DFT results

tetragonal Pt9MnTa2 (P4/mmm), at the lattice parameters of Zr2MnPt9
functional: r2SCAN meta-GGA
bulk modulus K: 224 GPa

rhombohedral YMg2SbO6 (R3)
functional: SevenNet-l3i5 (machine-learned potential)
bulk modulus K: 137 GPa

tetragonal Ta2Ge (I4/mmm), at the lattice parameters of Ta2Sn
functional: PET-OMat-S (machine-learned potential)
bulk modulus K: 111 GPa

rhombohedral In2SbSe (R-3m)
functional: PET-OMat-S (machine-learned potential)
bulk modulus K: 48 GPa

orthorhombic Sn5Ag3 (Pmmm)
functional: DFT (PBEsol)
bulk modulus K: 69 GPa

monoclinic AlIn2F6 (C2/m)
functional: SevenNet-0 (machine-learned potential)
bulk modulus K: 38 GPa

trigonal Pb2InLiO6 (P-31m)
functional: MACE-MPA-0 (machine-learned potential)
bulk modulus K: 117 GPa

orthorhombic Pt5Rh (Cmmm), at the lattice parameters of RhRu5
functional: PET-OMat-S (machine-learned potential)
bulk modulus K: 406 GPa

monoclinic BiNaBaS3 (P2_1/m)
functional: MACE-MPA-0 (machine-learned potential)
bulk modulus K: 33 GPa

hexagonal PbAu (P6_3/mmc)
functional: DFT (PBEsol)
bulk modulus K: 74 GPa

trigonal RhLiRbF6 (P312)
functional: SevenNet-0 (machine-learned potential)
bulk modulus K: 26 GPa

monoclinic Se2Te (C2)
functional: rev-vdW-DF2
bulk modulus K: 30 GPa

tetragonal Zn4SSe2Te (I-42m)
functional: PET-MAD-S 1.6 (machine-learned potential)
bulk modulus K: 59 GPa

cubic MoNb4Ti (F-43m), at the lattice parameters of TiV4Mo
functional: DFT (PBEsol)
bulk modulus K: 391 GPa

Mg4La2PtLi (Amm2)
functional: PET-OMAD-S (machine-learned potential)
bulk modulus K: 43 GPa

rhombohedral TiHf4C5 (R-3m)
functional: PET-OMat-S (machine-learned potential)
bulk modulus K: 232 GPa

GaB2NSb2 (P3m1)
functional: HSE06 hybrid DFT
bulk modulus K: 110 GPa

tetragonal Ga2NbTiAs2 (P4mm)
functional: r2SCAN meta-GGA
bulk modulus K: 124 GPa

rhombohedral LaHAt2 (R3m)
functional: HSE06+D3
bulk modulus K: 18 GPa

Ag6CdGa (P4/mmm)
functional: PET-OMat-S (machine-learned potential)
bulk modulus K: 78 GPa

Pd5Au (P4/mmm)
functional: EAM (force field)
bulk modulus K: 187 GPa

monoclinic Y4AsC2Se (P2/m)
functional: PET-MAD-S 1.6 (machine-learned potential)
bulk modulus K: 92 GPa

V5Al2C3 (R-3m)
functional: SevenNet-l3i5 (machine-learned potential)
bulk modulus K: 171 GPa

tetragonal Fe2NbMn3 (P4/mmm)
functional: DFT (PBEsol)
bulk modulus K: 233 GPa

monoclinic Sc2In3N5 (C2/m)
functional: PET-OMAD-S (machine-learned potential)
bulk modulus K: 178 GPa

tetragonal AlIn2Mn5 (I4/mmm)
functional: DFT (PBEsol)
bulk modulus K: 142 GPa

Ge2SSe (R3m)
functional: rVV10
bulk modulus K: 33 GPa

cubic MoHgBa2O6 (Fm-3m)
functional: MACE-MPA-0 (machine-learned potential)
bulk modulus K: 104 GPa

V4Co (Fmmm), at 12 GPa
functional: MACE-MPA-0 (machine-learned potential)
bulk modulus K: 245 GPa

orthorhombic Ir3FeTa2 (Cmmm), at the lattice parameters of V2FeIr3
functional: DFT (PBEsol)
bulk modulus K: 492 GPa

rhombohedral CdPb4S2Se3 (R-3m), at the lattice parameters of Pb4MgS2Se3
functional: r2SCAN meta-GGA
bulk modulus K: 61 GPa

tetragonal Zn3CdS4 (P-4m2)
functional: MACE-MPA-0 (machine-learned potential)
bulk modulus K: 65 GPa